Formula & Symmetry & Functional & Average volume per atom [Å³ per atom] \\
\hline
CsKMg2Sb2 & P4mm, No. 99 & r²SCAN+SOC & 35.1 \\
Ir2Cu & I4/mmm & optB88-vdW & 13.9 \\
MoPt3 & I4/mmm, No. 139 & EAM (force field) & 15.4 \\
RbCrSe2 & R3m, No. 160 & r2SCAN meta-GGA & 24.9 \\